First-principles data

transition-state theory on r²SCAN+rVV10 run on SiO2 with an amorphous structure, one H2O molecule, bottleneck geometry for a single cell: centre to nearest atom of the empty glass 2.11 Å, shortest guest–glass separation H···O 1.79 Å (remark: this method missed its lab check on average over such films; a learned potential made the glass; may hold only below about 10^5 Pa; uncertain by an order of magnitude or more; a real film may be far more permeable) finished: log10 of the permeability in mol/(m s Pa) (that cell's, dilute gas, 25 °C) = -19.0
transition-state theory on r²SCAN+rVV10 run on p-OSG (SiCOH) with 2 CH3 per 3 Si (cell composition Si27C18O45H54), one H2O molecule (remark: this method missed its lab check on average over such films; the glass is a bond-switching model; uncertain by an order of magnitude or more; a real film may be far more permeable; in some cells one of the path's saddles is unconfirmed, so the barrier may be too low, or a lower path may be missing) finished: log10 of the permeability in mol/(m s Pa) (dilute gas, 200 °C, median over 5 cells) = -11.8, log10 of the permeability in mol/(m s Pa) (dilute gas, 400 °C, median over 5 cells) = -12.1
transition-state theory on r²SCAN on r²SCAN+rVV10 geometries run on C96H54 model of a-C:H at 36 at% H, one H2O molecule (remark: not checked against measurements; the glass is a bond-switching model; may hold only below about 10^3 Pa; for the intact gas, which may also react with the glass; uncertain by an order of magnitude or more; a real film may be far more permeable) finished: log10 of the permeability in mol/(m s Pa) (dilute gas, 25 °C, median over 5 cells) = -36.1